PBEsol predicts that trigonal HfZrWN3 [P3m1] has a density of 12.50 g/cm3, an average nearest-neighbor distance ⟨dNN⟩ of 2.204 Å, a cell parameter a of 3.148 Å, a c lattice constant of 7.668 Å and a mean distance d_avg of the 6 nearest atoms from the W site of 2.178 Å.